DFT results

Cs1 Hg1 K1 S2 (Cmme, no. 67) by r2SCAN+rVV10 -> atomic volume 33 Å³/atom
Cl2 F4 Ge1 Tl2 (C2/m, no. 12) by r2SCAN+rVV10 -> number of 4p electrons per germanium atom in filled states 0.9, Ge 4p-band center vs. VBM (occupied states) -5.13 eV, number of 3p electrons per chlorine atom in filled states 5.3, Cl 3p-band center vs. VBM (occupied states) -1.98 eV, number of 2p electrons per fluorine atom in filled states 5.6, F 2p-band center vs. VBM (occupied states) -3.53 eV
C18H9BO3 (C2/c, no. 15) by r2SCAN+rVV10 -> ⟨V_Bader⟩(C) 10.2 Å^3, ⟨V_Bader⟩(H) 6.8 Å^3, ⟨V_Bader⟩(B) 2.2 Å^3, ⟨V_Bader⟩(O) 14.5 Å^3
B1 Fe2 Ga2 La1 (P4/mmm, no. 123) by r2SCAN -> ε2 at 3 eV excluding the intraband (Drude) term 13, ε2 at 5 eV excluding the intraband (Drude) term 9.8